Computed values

Li3Cs2I5 (space group C2/m), at 8 GPa by r2SCAN (remark: without LO-TO splitting) → maximum zone-center phonon frequency (no LO-TO splitting) 426 1/cm
MgBaPH (space group P3m1) by PET-OMat-S (machine-learned potential) (remark: without LO-TO splitting) → maximum zone-center phonon frequency (no LO-TO splitting) 908 1/cm
CoRuLaB2 (space group I-4m2) by HSE06 (remark: without LO-TO splitting) → maximum zone-center phonon frequency (no LO-TO splitting) 654 1/cm
Si3C (space group P-3m1) by vdW-DF2 (remark: without LO-TO splitting) → maximum zone-center phonon frequency (no LO-TO splitting) 706 1/cm
Li4Pd4Ge (space group I4/mmm) by HSE06 (remark: without LO-TO splitting) → maximum zone-center phonon frequency (no LO-TO splitting) 435 1/cm
Hg5S2SeTe2 (space group I-4m2) by Stillinger-Weber (force field) (remark: without LO-TO splitting) → maximum zone-center phonon frequency (no LO-TO splitting) 333 1/cm
InLuFr2I6 (space group Fm-3m) by r2SCAN (remark: without LO-TO splitting) → maximum zone-center phonon frequency (no LO-TO splitting) 128 1/cm
Mg5CaP4 (space group P-3m1), +2.4% biaxial strain in the (0001) plane, other dimensions held by PBEsol (remark: without LO-TO splitting) → maximum zone-center phonon frequency (no LO-TO splitting) 333 1/cm